We ran HSE06 on one Al adatom on the Se-terminated face of free-standing Janus MoSSe monolayer (2H phase) (remark: such sites, shapes and spins missed their lab check) and found that its elevation of the aluminum atom above the sheet's outer plane of atoms with charge 0 is 1.97 Å, its Bader charge of the Al atom in charge state 0 is 0.83 e, its nearest-neighbor Al–Se distance in charge state -1 is 2.61 Å, its elevation of the aluminum atom above the sheet's outer plane of atoms with charge -1 is 1.91 Å and its Bader charge of the Al atom in charge state -1 is 0.81 e.